Simulation summary

- Ti2SnPtS8 [P3m1, no. 156]: PBEsol+DMFT calculated band-gap energy 0.38 eV
- tetragonal strontium tin oxide [I4/mcm, no. 140]: HSE06 hybrid DFT calculated band-gap energy 3.49 eV [observed: SrSnO3 (perovskite, Pnma): optical gap = 4.06 eV]
- Al3N2P [I-4m2, no. 119], at the lattice parameters of Ga3N2P: HISS calculated band-gap energy 1.25 eV
- TaZnBi [I4/mmm]: r2SCAN meta-GGA calculated band-gap energy 0.00 eV
- MgMoAu2 [P4/mmm, no. 123], at the lattice parameters of MgMoIr2: LAK calculated band-gap energy 0.00 eV
- HfZr3GeSi [C2, no. 5]: DFT (PBEsol) calculated band-gap energy 0.00 eV
- Cd3HgSe4 [P3m1], on the lattice of Cd3HgS4: rev-vdW-DF2 calculated band-gap energy 0.22 eV
- B5PAs3Sb [R3m, no. 160]: DFT (PBEsol) calculated band-gap energy 0.37 eV
- YIrP2 [I-4m2, no. 119]: HSE06 hybrid DFT calculated band-gap energy 0.00 eV
- In2BiSbS6 [Pmn2_1, no. 31]: HSE06 hybrid DFT calculated band-gap energy 2.22 eV
- Cu2MoBr6 [R-3, no. 148], (0001) plane strained biaxially by +1.2%: PBEsol+DMFT calculated band-gap energy 0.00 eV
- HfV2Mn [Immm, no. 71]: HSEsol calculated band-gap energy 0.00 eV